{"formula": "α-Al2O3", "sg": "R-3c", "case": "Se on O's site, net spin 1 μB at charge +3 and 0 μB at charge +2, in a metastable form at charge +3 and +2", "xc": "HISS", "remark": "one charge is never the lowest (negative U); this method missed its lab check", "(3+/2+) thermodynamic transition level above the valence band edge [eV]": 3.11, "(3+/2+) thermodynamic transition level below the conduction band edge [eV]": 6.34}